Q: What does a learned potential, quasi-harmonic to first order, on a structure that the potential relaxed and DFT didn't give for Mg₂Ir₄PdSiB₂ (P4/mbm)?
A: The coefficient of linear thermal expansion parallel to c at 300 K (machine learning force field) is 8.6 ppm/K.

Task: estimate the a learned potential, quasi-harmonic to first order, on a structure that the potential relaxed and DFT didn't result for LuPdAs (P63/mmc).
Answer: coefficient of linear thermal expansion parallel to c at 300 K (machine learning force field) 14.9 ppm/K